DFT-PBEsol gives SrBaI4 in R-3m, no. 166 a direction-averaged optical dielectric constant of 4.052, a direction-averaged n(0) of 2.013 and a birefringence (n_e − n_o) of -0.001.
DFT-PBEsol gives Ti3MoAl4 in C2 (remark: without LO-TO splitting) a highest-frequency Γ mode without LO–TO splitting of 400 cm^-1.
LC-ωPBE gives NaLi2MoF6 in R-3 (+3% uniaxial strain along [0001], other dimensions held) a calculated E_g of 10.55 eV.
rev-vdW-DF2 predicts that AuCs3I2 in I4/mmm, no. 139 (remark: without LO-TO splitting) has a highest-frequency Γ mode without LO–TO splitting of 75 cm^-1.
RS-DDH+SOC gives silver lanthanum molybdate in I-4, no. 82 (P = 5 GPa) a calculated E_g^dir of 4.113 eV.
AM05 predicts that HgMgS2 in I-42d, no. 122 has an average volume per atom of 24.4 A^3/atom.
DFT (r2SCAN) predicts that ZnCoRhV in I-4m2, no. 119 (P = 20 GPa) has a density of states N(E) averaged over approximately E_F ± 0.2 eV of 0.434 states/eV per atom and an average electron speed at the Fermi level of 4.239 10⁵ m/s.
HSE12 gives In3Ga3P5As in P3m1 a calculated E_g of 1.33 eV.
DFT-PBEsol gives Ga2BaS2Se2 in Cccm, no. 66 an orientationally averaged effective hole mass (harmonic average) of 0.620 m_e, a VRH shear modulus G of 18.18 GPa, an aggregate Young's modulus Y (VRH) of 46.00 GPa, a Poisson's ratio (Voigt–Reuss–Hill average) of 0.265 and a speed of sound (longitudinal, polycrystalline) of 3.579 km s⁻¹.
DFT (r2SCAN) predicts that Mg2ScSn in P4/mmm (at 2 GPa) has a unit-cell edge length a of 4.315 angstrom, a unit-cell edge length c of 4.513 angstrom, a crystal density of 4.194 g cm⁻³, an average nearest-neighbor distance ⟨d_NN⟩ of 3.051 angstrom, a shortest Mg nearest-neighbour distance of 3.051 angstrom and a longest Mg–X distance (X = first-shell neighbor) of 3.122 angstrom.
hybrid DFT (HSE06) predicts that SnZnHf4C2 in P-6m2, no. 187 (remark: doubtful: it includes the strain energy of another functional's geometry) has an E_f of -0.74 eV atom⁻¹.
DFT (r2SCAN) predicts that Ta2SrK2O7 in I4/mmm, no. 139 (P = 12 GPa) has a calculated E_g^dir of 2.968 eV.
DFT-PBEsol predicts that TeSnO4 in P213 has a lowest zone-centre optic mode frequency (negative when imaginary) of -40.48 cm^-1.
rVV10 predicts that ZrSe2Cl2 in P-1, no. 2 has a bulk modulus of 27 GPa.
PET-OMat-S (machine-learned potential) predicts that B3AlN4 in Cm, no. 8 has an average volume per atom of 7.5 A^3/atom.
DFT (r2SCAN) gives manganese tantalate in C2/m, no. 12 a lowest zone-centre optic mode frequency (negative when imaginary) of -34.97 cm^-1.